DFT results

crystal	symmetry	case	method	average electron effective mass [m₀]
monoclinic Sb2O3	P21/m	at 8 gigapascals	rev-vdW-DF2	0.57
triclinic C22H12Se4	P-1	at the lattice parameters of C22H12S4	rVV10	1.75